DFT results

Within HSE06 hybrid DFT, trigonal KNaRuCl6 (P-31c, #163) is found to have a calculated minimum vertical gap between the valence and conduction bands of 1.88 eV.